Simulation summary

Calculations on Al on Zr's site next to Sc on Zr's site in monoclinic ZrO2 [P21/c] (charge -1, spin 1/2, about C1 symmetry, nucleus: Sc with 7 O at 2.06 to 2.37 Å, part of the defect, 2.37 Å from the atom with the most spin) with r2SCAN on HSE06 geometries (remark: transition-metal guests' couplings missed their lab check; this charge is never the stable one) yield an isotropic ⁴⁵Sc hyperfine coupling constant A$_{iso}$ of -11.3 MHz and an axial ⁴⁵Sc HFC parameter b (A$_{∥}$ = A$_{iso}$ + 2b) of 0.29 MHz.